Simulation summary

We ran r2SCAN on NbNiGe [I4/mmm] and found that its DOS within ~0.2 eV of EF is 0.688 states/eV per atom, its isotropically averaged Drude plasma energy is 3.056 eV, its Drude plasma frequency for light polarized in the basal plane is 2.677 eV, its intraband plasma energy for polarisation parallel to the c axis is 3.700 eV, its direction-averaged ρλ is 15.94 10⁻¹⁶ Ω m² and its basal-plane ρλ is 20.20 10⁻¹⁶ Ω m².

We ran r2SCAN on ZrPd2Cu [I4/mmm] (same cell size and shape as ZrPd2Au) and found that its DOS within ~0.2 eV of EF is 0.411 states/eV per atom, its average vF is 5.084 10⁵ m/s, its isotropically averaged Drude plasma energy is 4.410 eV, its Drude plasma frequency for light polarized in the basal plane is 4.486 eV, its intraband plasma energy for polarisation parallel to the c axis is 4.255 eV and its direction-averaged ρλ is 14.56 10⁻¹⁶ Ω m².